Simulation summary

BiGaO₃ in R3c by r²SCANh → theoretical energy gap 4.34 eV
ordered CdTe₀.₂S₀.₈ in I4̄m2 by the Bethe-Salpeter equation for an X-ray absorption spectrum (on r²SCAN's bands) (remark: at one of S's 2 sites) → X-ray absorption cross section at the first maximum of the sulfur K edge from the Bethe–Salpeter equation 0.30 Mb
barium metavanadate in C222 by r2SCAN → cell volume per atom 15.8 Å³ per atom
LaMg₄Zn₂ in Pnnm by r2SCAN → magnetic moment 0.00 μB/atom
cubic cesium titanium(IV) iodide, temperature: 600, doping: 21 by a constant relaxation time in r²SCAN with spin-orbit coupling → Seebeck coefficient at 600 K and an electron concentration of 10²¹ cm⁻³ in the constant relaxation time approximation -163 μV/K, CRTA Seebeck coefficient α at a p-type doping level of 10²¹ cm⁻³ and 600 K 150 μV/K
strontium zirconium selenide in Pnma by derived from AMSET without the carriers' screening of phonons (r²SCAN's bands fitted to HSE06's, with spin-orbit coupling), and from the phonons' Boltzmann equation (r²SCAN+rVV10) → peak p-type ZT at 900 K with the lattice thermal conductivity scaled from 300 K 0.364
A15 SnZr₃ (321) by r2SCAN → surface energy per unit area 1.63 J/m2
Al₃Ba₂Ge (010) in Pmm2 by r2SCAN → surface energy per unit area 0.84 J/m2
magnesium germanium phosphide in I4̄2d by r2SCAN → κL along a at 300 K (BTE, r2SCAN) 22.54 W m-1 K-1, κL along b at 300 K (r2SCAN, phonon BTE) 22.54 W m-1 K-1, c-axis lattice thermal conductivity at 300 K from the Boltzmann transport equation with r2SCAN 25.86 W m-1 K-1, phonon mean free path at 50% cumulative lattice thermal conductivity at 300 K (BTE, r2SCAN) 195.7 nm, mean κ_lat at 300 K with no phonon–isotope scattering (r2SCAN phonon BTE) 24.98 W m-1 K-1, 4-phonon to total scattering rate ratio for heat-carrying modes (phonon BTE, r2SCAN, 300 K) 6.4 %
Y2Sc2O in P4/mmm by r2SCAN → r2SCAN Fermi-surface spread of the superconducting gap Δk, including any spin-orbit correction 73 %, clean-limit λL (r2SCAN, SOC-corrected where applicable) 73 nm, clean-limit coherence length (r2SCAN, with any SOC correction) 167 nm, product λ⟨ω²⟩ of EPC constant and mean square phonon frequency in r2SCAN, with any SOC correction 165 meV², Allen-Dynes logarithmic average frequency ωln (r2SCAN, any SOC correction included) 13.8 meV
Br₉Rb₂Ta₃ in C2/m by r²SCAN with independent particles and HSE06's gap → variation of the optical absorption onset with polarisation 0.02 eV, electronic contribution to the relative permittivity at the independent-particle level 5.04, theoretical maximum solar cell efficiency for a film 500 nm thick 12.3 %, abs. coeff. (589 nm) 41.84 per μm
OPb₃Zr₅ in P6₃/mcm by r2SCAN → magnetic moment 0.00 μB/atom